DFT results

DD-r2SCANH+SOC run on Ag₃NbS₄ [I4̄3m, no. 217] finished: theoretical electronic band gap = 1.93 eV
r²SCAN run on CsKAsF6 [P3m1] (remark: without LO-TO splitting) finished: top zone-centre optical mode = 515 1/cm
PBEsol run on Ag₂NiCu [P4/mmm, no. 123] finished: θD from elastic constants = 293.8 K
PBEsol run on Li₄AuI₂Cl [P2/m, no. 10] finished: bulk modulus B0 = 27 GPa
PET-OMat-S (machine-learned potential) run on Cu2HgSiSSe3 [Cm] finished: formation energy per atom = -0.31 eV/atom
r²SCAN run on FePtP [P4/nmm] finished: density = 12.26 g/cm³, average nearest-neighbor distance = 2.205 angstrom, length of lattice vector a = 3.670 angstrom, lattice constant c = 5.673 angstrom, average distance from the Pt site to its first coordination shell = 2.259 angstrom
HSE06 run on GaAl2BN4 [I-42m], at 3 GPa finished: theoretical lowest direct bandgap = 4.379 eV
PBEsol run on CdMg₃ZnS₂Te₃ [Cm, no. 8], (001) biaxial strain, ε = -0.8% (remark: doubtful) finished: mean electronic dielectric constant ε∞ = 6.223, long-wavelength index of refraction (isotropic average) = 2.495
PBEsol run on MgGeP2O8 [C2/m] finished: wavenumber of the lowest-lying optical phonon at the Brillouin zone centre (negative if imaginary) = 146.6 1/cm, mean electronic dielectric constant ε∞ = 3.119, long-wavelength index of refraction (isotropic average) = 1.766
mBEEF run on Ga2Al2P3As [R3m] finished: formation energy per atom = -0.59 eV/atom
LDA run on Cd₃Zn₂Te₅ [I4̄m2, no. 119] (remark: doubtful: it includes the strain energy of another functional's geometry) finished: formation energy per atom = -0.33 eV/atom
vdW-DF3-opt2 run on MgYCu₂Ga₂ [P3̄m1, no. 164] finished: cell volume per atom = 17.2 Å³ per atom